Calculated properties

BaSrScSbO6 (space group F-43m) by DFT-PBEsol → average electron effective mass 0.58 m_0
Al4NP2As (space group P-4m2) by DFT-PBEsol → average electron effective mass 0.19 m_0
Al2GaAs3 (space group R3) by rev-vdW-DF2 → average electron effective mass 0.10 m_0
RbClF (space group I4/mmm) by DFT-r2SCAN → average electron effective mass 1.77 m_0
NaZnCl3 (space group Cmc2_1) by rVV10 → average electron effective mass 0.42 m_0
Ge2S3Se (space group Pm) by DFT-HSE06 (remark: doubtful) → average electron effective mass 0.42 m_0
Fr2AgBiCl6 (space group Fm-3m) by GAM → average electron effective mass 0.41 m_0
SrMgO4 (space group C2) by PBEsol+D3(BJ) → average electron effective mass 1.32 m_0
Cd2HgZnSe4 (space group I-4) by DFT-r2SCAN → average electron effective mass 0.07 m_0
Pb3ZnS3Te (space group Pm) by DFT-HSE06 → average electron effective mass 0.60 m_0
SrAs2Sc2O7 (space group R32) by TASK → average electron effective mass 3.81 m_0
Li4Sr3SnGeN6 (space group Cm) by DFT-PBEsol → average electron effective mass 0.27 m_0
SnSi5C6 (space group Pmm2) by GFN1-xTB (tight binding) → average electron effective mass 0.42 m_0
BeOsGe (space group I4mm) by DFT (LDA) → average electron effective mass 0.47 m_0
Pb3SnSTe3 (space group R3m) by MS2 → average electron effective mass 0.14 m_0
Zn4SbPN6 (space group Cm) by mBJ → average electron effective mass 0.29 m_0
Fr2Ag3I2Br3 (space group C2/m) by DFT-PBEsol → average electron effective mass 0.26 m_0
Ta2SbAsO10 (space group P-4) by r²SCAN+D3(BJ)-ATM → average electron effective mass 0.57 m_0
CsLi2Sb (space group R-3m) by DFT (LDA) → average electron effective mass 0.21 m_0
NaCd2InSe2S2 (space group Fmm2) by DFT (LDA) → average electron effective mass 0.13 m_0
LiCaAs (space group P-6m2) by DFT-PBEsol (remark: doubtful: the gap is so narrow that the bands may be inverted) → average electron effective mass 0.59 m_0
LiCd2InS4 (space group I-42m) by HISS → average electron effective mass 0.24 m_0
ScY2AlN4 (space group P2/m) by DFT-r2SCAN (remark: doubtful) → average electron effective mass 0.29 m_0
NaBiSeTe (space group R3m) by DFT-PBEsol → average electron effective mass 0.14 m_0